First-principles data

L12 TiIr3 [Pm-3m], Ag substituting for Ti, 1 in 8 by HSE06 → energy of substitution 6.0 eV
Al2Ga3InN6 [P31m], substitutional oxygen impurity at the nitrogen site (O_N) (next to 1 Al and 3 Ga), site fraction 1/18 by r2SCAN → energy of substitution -0.7 eV
Ti2MnFe [Fm-3m], (110) surface, 8.3 Å film by LDA → computed band gap Eg 0.0 eV
Ga4Pd8Y [C2/m], substitutional indium impurity at the gallium site (In_Ga), site fraction 1/8 by HISS → N(E) within ~0.4 eV of EF 0.313 states/eV per atom